DFT results

Ag3Au2CuSn6 (R-3); RPBE (remark: doubtful: it includes the strain energy of another functional's geometry); energy relative to the composition-weighted average of Au5CuSn6 and Ag5CuSn6 in their R-3 forms: -16.58 meV atom⁻¹